{"formula": "Sc4HfTiO10", "sg": "Amm2", "xc": "PBEsol+U", "remark": "doubtful: it includes the strain energy of another functional's geometry", "energy of mixing from Sc2TiO5 and Sc2HfO5 in the Cmcm structure [meV/atom]": 1.393}